PBE0-D3(BJ)/SMD//B3LYP-D4 with no outer waters run on reaction [Cr(H₂O)₆]³⁺ + C₂H₈N₂ ⇌ [Cr(C₂H₈N₂)(H₂O)₄]³⁺ + 2 H₂O in aqueous solution, ligand, in any protonation state: ethylenediamine (remark: the same calculation in ωB97M-V/SMD missed its lab check; the method's mean absolute error on like measurements is 8.8 log units) finished: log10 of the complex formation constant at 25 °C = 19.9